Compound & Space group & System & Theory & Remark & Result \\
\hline
alpha-Si3N4 & P31c & Li on Si's site, on the 6c site with 4 N neighbours at a mean 1.74 Å & r2SCAN & this charge state isn't settled & m_loc(Li), q = +2, PAW-sphere projection -0.01 Bohr magnetons; m_loc(Li), q = 0, PAW-sphere projection 0.00 Bohr magnetons \\
cubic rhodium aluminide & Pm-3m, cubic & freestanding 3.01 nm (111) film, 35 atomic layers, both faces Al-terminated, 300 K, current along [1-21] & PBEsol on rescaled r2SCAN geometries & not checked against measurements & Sharvin conductance per width GSh/W at a Fermi-level offset of -0.2 eV 15.2 G₀/nm; Sharvin conductance per width GSh/W at a Fermi-level offset of -0.1 eV 15.9 G₀/nm; Sharvin conductance per width GSh/W at a Fermi-level offset of +0.1 eV 15.2 G₀/nm; Sharvin conductance per width GSh/W at a Fermi-level offset of +0.2 eV 16.5 G₀/nm \\
gas-phase ion-pair formation e⁻ + Hdmae → CH2NMe2⁺ + CH2OH⁻ + e⁻ & - & parent molecule: 2-dimethylaminoethanol & PBE0-D3(BJ)//ωB97X-D3(BJ) & not checked against measurements & minimum energy thermochemically required for the reaction at 0 K 9.24 eV \\
W adatom on suspended graphene with a double vacancy in which 4 of the edge carbons are substituted by N & - & - & HSE06+rVV10 on r2SCAN+rVV10 geometries & not checked against measurements; leaving the opening costs more & cross-layer diffusion barrier starting at the landing site 0.29 eV \\
a-In–Ga–Zn–O with cation ratio In:Ga:Zn = 1:3:2 & - & O atom (bonded to 3 Ga and 1 Zn at 1.86 to 2.09 Å), defect-free, quenched sample 5 & HSE06 on r2SCAN geometries & such values missed their lab check; a learned potential made the glass & C_Q(¹⁷O) -2.21 MHz \\
O2 adsorbed on α-cristobalite SiO2(101) with a mixed termination of 2.4 trimethylsiloxy and 2.4 OH nm⁻² & - & coverage 0.61 per nm², reacted: CH3O2 (with CH3 from the surface, on Si) & rev-vdW-DF2//r2SCAN+rVV10 & not checked against measurements; one of several forms of this termination; other products may be lower & E_ads for reactive adsorption from the gas phase (negative if exothermic) -2.09 eV \\
dissociation of star-shaped C4* into CCC* and C* on Si-terminated CoSi2(111) & - & star-C4: three bare carbon atoms around a fourth & optB88-vdW//rev-vdW-DF2 & the same calculation in rev-vdW-DF2 missed its lab check; the surface itself rearranges & reaction barrier measured from the adsorbed reactant 1.21 eV \\
MoO2I2 adsorbed on Si-terminated Mo3Si(110) & - & - & detailed balance with unit sticking on RPBE//rev-vdW-DF2 & the same calculation in rev-vdW-DF2 missed its lab check on binding energies & log10 of the desorption rate constant in s⁻¹ at 200 °C 0.8; log10 of the desorption rate constant in s⁻¹ at 300 °C 3.9; log10 of the desorption rate constant in s⁻¹ at 400 °C 6.1 \\